First-principles data

formula & space group & theory & remark & abs(E$_{FM}$ − E(lowest non-FM order)) in the RPA [meV per magnetic atom] \\
\hline
CaFe$_{3}$Si$_{4}$O$_{12}$ & C2 & derived from the RPA on the spins' coupling (on r2SCAN+U's orbitals) & too small to rank the orders & 0.9 \\
BaMnF$_{6}$ & R-3m & derived from the RPA on the spins' coupling (on r2SCAN+U's orbitals) & too small to rank the orders & 0.3 \\
Sr2CoRuO6 & C2/m & derived from the RPA on the spins' coupling (on r2SCAN+U's orbitals) & - & 55 \\
Ba2MnF6 & P-3m1 & derived from the RPA on the spins' coupling (on r2SCAN+U's orbitals) & too small to rank the orders & 0.4 \\
zinc-blende CoO & F-43m & derived from the RPA on the spins' coupling (on r2SCAN+U's orbitals) & - & 102 \\
BaMnF4 & Cmc21 & derived from the RPA on the spins' coupling (on r2SCAN+U's orbitals) & - & 13 \\